Ag<sub>6</sub>AuF<sub>12</sub> (P-1, no. 2)
functional: r²SCAN
elastic stiffness constant C<sub>36</sub>: 0.7 GPa

Ti<sub>2</sub>NbMo (F-43m, no. 216)
functional: r²SCAN
elastic stiffness constant C<sub>44</sub>: 17.0 GPa

Ba<sub>3</sub>MgGa (Cmcm, no. 63)
functional: r²SCAN+rVV10
elastic stiffness constant C<sub>13</sub>: 2.6 GPa
elastic stiffness constant C<sub>33</sub>: 38.3 GPa

PdSbO4 (I41md)
functional: r²SCAN
elastic stiffness constant C<sub>66</sub>: 15.9 GPa

La2PdGa3 (Fmmm)
functional: r²SCAN
elastic stiffness constant C<sub>55</sub>: 8.1 GPa
elastic stiffness constant C<sub>66</sub>: 18.0 GPa

Th3P4-type Nd<sub>3</sub>Te<sub>4</sub>
functional: r²SCAN+rVV10
elastic stiffness constant C<sub>12</sub>: 43.2 GPa
elastic stiffness constant C<sub>44</sub>: 21.8 GPa

ZrCo<sub>4</sub>Cu (F-43m, no. 216)
functional: r²SCAN
elastic stiffness constant C<sub>44</sub>: 47.7 GPa

Ta<sub>2</sub>VMn (P4/mmm, no. 123)
functional: r²SCAN
elastic stiffness constant C<sub>33</sub>: 300 GPa

pentavanadium octasulfide (P312, no. 149)
functional: r²SCAN+rVV10
elastic stiffness constant C<sub>44</sub>: 40.4 GPa

Gd<sub>2</sub>Fe<sub>2</sub>I (P6<sub>3</sub>/mmc, no. 194)
functional: r²SCAN
elastic stiffness constant C<sub>11</sub>: 61.3 GPa
elastic stiffness constant C<sub>12</sub>: 30.6 GPa

Nb2MnB2 (P4/mbm)
functional: r²SCAN
elastic stiffness constant C<sub>12</sub>: 57.9 GPa

Mg<sub>8</sub>RuSn<sub>2</sub> (Immm, no. 71)
functional: r²SCAN
elastic stiffness constant C<sub>33</sub>: 83.3 GPa